DFT results

Within rev-vdW-DF2, an adlayer of MoCp on Mo(110) (1.75 nm² cell) (remark: not checked against measurements; at best metastable in rev-vdW-DF2; a forced packing, past saturation) is found to have an average formation energy per adsorbed species at 4.6 per square nanometre, referred to solid molybdenum and the gases CH4 and H2 of 5.15 eV.

Within r²SCAN+rVV10//rev-vdW-DF2, the SiH3(ads) layer on TiSi2(131) (C54 phase, Si/Ti-term., a < b < c) (1.11 nm² cell) (remark: not checked against measurements) is found to have a mean formation energy per adsorbate at 0.9 per nm², against SiH4(g) and H2(g) of -1.58 eV, a mean formation energy per adsorbate at 1.8 per nm², against SiH4(g) and H2(g) of -1.50 eV, a mean formation energy per adsorbate at 2.7 per nm², against SiH4(g) and H2(g) of -1.42 eV, a mean formation energy per adsorbate at 3.6 per nm², against SiH4(g) and H2(g) of -1.21 eV, a mean formation energy per adsorbate at 4.5 per nm², against SiH4(g) and H2(g) of -1.10 eV and a mean formation energy per adsorbate at 5.4 per nm², against SiH4(g) and H2(g) of -1.04 eV.

Within r²SCAN+rVV10//rev-vdW-DF2, an adlayer of (CH3)3CN on Si-terminated tetragonal MoSi2(112) (1.24 nm² cell) (remark: not checked against measurements) is found to have a mean formation energy per adsorbate at 0.8 per nm², referenced to CH4(g), NH3(g) and H2(g) of 2.06 eV, a mean formation energy per adsorbate at 1.6 per nm², referenced to CH4(g), NH3(g) and H2(g) of 2.09 eV, a mean formation energy per adsorbate at 2.4 per nm², referenced to CH4(g), NH3(g) and H2(g) of 2.22 eV, a mean formation energy per adsorbate at 3.2 per nm², referenced to CH4(g), NH3(g) and H2(g) of 2.41 eV and a mean formation energy per adsorbate at 4.0 per nm², referenced to CH4(g), NH3(g) and H2(g) of 2.83 eV.

Within optB88-vdW//rev-vdW-DF2, P/Ru(0001) adlayer system with atomic P (1.02 nm² cell) (remark: at best metastable in rev-vdW-DF2; a forced packing, past saturation) is found to have a mean formation energy per adsorbate at 16.7 per nm², against PH3(g) and H2(g) of -0.92 eV and a mean formation energy per adsorbate at 17.7 per nm², against PH3(g) and H2(g) of -0.81 eV.